We ran RPBE on MoRe2Os5C2 (P-6m2) (compare: mixture) and found that its bandgap computed using the RPBE functional is 0.00 eV.
When GeRaTe$_{4}$Tl$_{2}$ (P$\bar{4}$2$_{1}$c, no. 114) (compare: mixture) is calculated with RPBE, the bandgap computed using the RPBE functional is 0.73 eV.